Formula & Symmetry & System & measured & Functional & Remark & Electron work function [eV] \\
\hline
RhCr$_8$(101) & I4/mmm, tetragonal & d$_{slab}$ = 10.8 Å & - & DFT (r2SCAN) & - & 4.02 \\
AlB2-type CrB$_2$(11$\bar{2}$0) & P6/mmm, hexagonal & d$_{slab}$ = 4.4 Å & CrB2 (P6/mmm): work function 3.18 eV & DFT (PBEsol) & - & 5.64 \\
Ti3Te2 & I4/mmm & sheet, 1 layer & - & vdW-DF2 & - & 4.31 \\
Au$_8$Ge(110) & I4/mmm, tetragonal & d$_{slab}$ = 18.5 Å & - & r2SCAN+SOC & - & 4.96 \\
Ni$_8$Hf(110) & I4/mmm, tetragonal & d$_{slab}$ = 10.7 Å & - & HISS & doubtful & 4.28 \\
AlCoMnB$_2$(010) & Amm2, orthorhombic & d$_{slab}$ = 5.8 Å & - & HSEsol & - & 4.93 \\
PtMgBaGe$_2$(100) & I$\bar{4}$m2, tetragonal & d$_{slab}$ = 8.8 Å & - & r2SCAN+SOC & - & 3.25 \\
Cr$_8$N(100) & P4$_2$/mnm, tetragonal & d$_{slab}$ = 8.2 Å & - & DFT (r2SCAN) & - & 4.71 \\
CoIr$_4$ & - & (0001)-oriented film, approx. thickness: 11 Å, orientation: {111} (parent cubic basis), substitution: Pt for outermost Ir & - & DFT (PBEsol) & - & 5.71 \\
PtCo$_2$Te$_6$(10$\bar{1}$0) & P$\bar{3}$1m, trigonal & d$_{slab}$ = 11.6 Å & - & BEEF-vdW & - & 5.05 \\
IrNiCuAl & F-43m & (110) surface, 6.2 Å film & - & BEEF-vdW & doubtful: the cell's symmetry or starting geometry may have kept it from a lower structure & 5.14 \\
Al$_2$GaAg$_3$(010) & Pmmn, orthorhombic & d$_{slab}$ = 13.1 Å & - & hybrid DFT (HSE06) & - & 4.06 \\
InZn$_2$Ba$_4$(0001) & R$\bar{3}$m, rhombohedral & d$_{slab}$ = 9.3 Å & - & DFT (PBEsol) & - & 2.26 \\
BiNiSe & - & (001)-oriented film, about 9 Å thick, with antimony in place of the outermost bismuth & - & DFT (r2SCAN) & - & 4.62 \\
Sr2Ir2Si & C2/c & (010) surface, 9.2 Å film & - & v2-sregTM & - & 2.95 \\
AgPd$_3$(0001) & P6$_3$/mmc, hexagonal & d$_{slab}$ = 6.9 Å & - & hybrid DFT (HSE06) & doubtful & 5.13 \\